- pyrochlore Bi2O7Pt2, point defect Al_Pt, 1 in 8: HSE06 computed largest gap near E_F 2.011 eV, computed HOMO-LUMO gap 0.000 eV
- Fe3Ni3Pt (100) in I4mm, tetragonal, 5.1 Å film: r2SCAN (remark: doubtful: the cells may differ in a second way, such as a distortion that only some of them made, so their differences needn't come from the stated change) N(E) within ~0.2 eV of E_F 0.782 states/eV per atom, spin polarisation near the Fermi level -57.26 %
- Pt3S4Se4Ta in P3m1, trigonal: r2SCAN+D3(BJ) length of lattice vector a 3.582 Å, c-axis length 22.05 Å
- NbPRh in Pnma, orthorhombic, neutral point defect O_i, 24-atom cell: r2SCAN N(E) within ~0.4 eV of E_F 0.517 states/eV per atom
- CuAu-type CuInS2, point defect Nb_In, 1 in 8: r2SCAN computed largest gap near E_F 0.571 eV, computed HOMO-LUMO gap 0.229 eV; vs experiment: undoped CuInS2 (chalcopyrite, I-42d): band gap 1.53 eV (300 K)
- HfN2Zr (010) in C2/m, monoclinic, 7.9 Å film: r2SCAN avg. NN distance r_NN 2.157 Å, slab thickness between the outermost nuclei 6.237 Å, shortest interatomic distance 2.052 Å
- NOY2 in R-3m, rhombohedral, point defect C_N, 1 in 7: HSE06 N(E) within ~0.4 eV of E_F 0.212 states/eV per atom
- Co7Fe5Pt2 in C2/m, monoclinic, neutral point defect Co_Fe (next to 8 Co), 28-atom cell, from the pure elements: r2SCAN formation energy 0.48 eV
- CaZn2O3 in Immm: HSE06 volume 11.7 Å³ per atom
- AuO6Sc3 in P-1, triclinic: r2SCAN+D3(BJ) formation energy per atom -2.97 eV per atom
- W2Co2NiRh in C2: r2SCAN formation energy per atom 0.09 eV per atom
- BiCoLa2Zn in P4/mmm, tetragonal, neutral point defect Zn_Bi, 30-atom cell: HSE06 N(E) within ~0.4 eV of E_F 0.361 states/eV per atom